First-principles data

## a single Ta adatom on Ir(111)
transition-state theory on r²SCAN+rVV10 results
remark: this method missed its lab check on barriers
single-path hopping rate in the most favourable direction at 25 °C: 400 s⁻¹
single-path hopping rate in the most favourable direction at 100 °C: 37000 s⁻¹
single-path hopping rate in the most favourable direction at 250 °C: 6.6e+06 s⁻¹
single-path hopping rate in the most favourable direction at 400 °C: 1.2e+08 s⁻¹

## a single Ir adatom on Co(0001) under 3% of biaxial tension
transition-state theory on RPBE results
remark: not checked against measurements; only a scale, as the barrier is under 3 kT
single-path hopping rate in the most favourable direction at 400 °C: 1.4e+11 s⁻¹

## one magnesium atom adsorbed on a graphene sheet
transition-state theory on r²SCAN+rVV10 results
remark: this method missed its lab check on barriers; the prefactor is assumed, and may be tenfold off; only a scale, as the barrier is under 3 kT
single-path hopping rate in the most favourable direction at 25 °C: 5.7e+12 s⁻¹
single-path hopping rate in the most favourable direction at 100 °C: 7.3e+12 s⁻¹
single-path hopping rate in the most favourable direction at 250 °C: 1e+13 s⁻¹
single-path hopping rate in the most favourable direction at 400 °C: 1.4e+13 s⁻¹

## single Cl adatom on clean tetragonal W$_{2}$N(001) (β-Mo$_{2}$N structure)
transition-state theory on rev-vdW-DF2 results
remark: the same calculation in r2SCAN+rVV10 missed its lab check on barriers; the surface is metastable, as it has a lower form
single-path hopping rate in the most favourable direction at 25 °C: 1.7e+10 s⁻¹
single-path hopping rate in the most favourable direction at 100 °C: 5.1e+10 s⁻¹
single-path hopping rate in the most favourable direction at 250 °C: 1.8e+11 s⁻¹

## Cu adatom on Rh(111)
transition-state theory on PBEsol results
remark: the same calculation in r2SCAN+rVV10 missed its lab check on barriers; only a scale, as the barrier is under 3 kT
single-path hopping rate in the most favourable direction at 250 °C: 1.4e+11 s⁻¹
single-path hopping rate in the most favourable direction at 400 °C: 2.5e+11 s⁻¹

## isolated Ru adatom on Mo(110) with 25% Mg in the top layer
transition-state theory on PBEsol with r²SCAN+rVV10's prefactor results
remark: not checked against measurements; the added element's arrangement is assumed
single-path hopping rate in the most favourable direction at 25 °C: 3.2e-18 s⁻¹
single-path hopping rate in the most favourable direction at 100 °C: 3.2e-12 s⁻¹
single-path hopping rate in the most favourable direction at 250 °C: 2.3e-05 s⁻¹
single-path hopping rate in the most favourable direction at 400 °C: 0.14 s⁻¹

## a single Mo adatom on Cu(100) with Pt in a quarter of its top layer
transition-state theory on PBEsol with r²SCAN+rVV10's prefactor results
remark: not checked against measurements; functionals disagree on its spin; the added element's arrangement is assumed
single-path hopping rate in the most favourable direction at 25 °C: 3.3 s⁻¹
single-path hopping rate in the most favourable direction at 100 °C: 830 s⁻¹
single-path hopping rate in the most favourable direction at 250 °C: 460000 s⁻¹
single-path hopping rate in the most favourable direction at 400 °C: 1.5e+07 s⁻¹

## single Cu adatom on TiN(111), with a full layer of O in the places of the next N, and H on one O in three
transition-state theory on rev-vdW-DF2 with r²SCAN+rVV10's prefactor results
remark: the same calculation in r2SCAN+rVV10 missed its lab check on barriers; the adatom is only metastable, as it can react with the surface; an idealized termination; only a scale, as the barrier is under 3 kT
single-path hopping rate in the most favourable direction at 250 °C: 7.2e+11 s⁻¹
single-path hopping rate in the most favourable direction at 400 °C: 1.2e+12 s⁻¹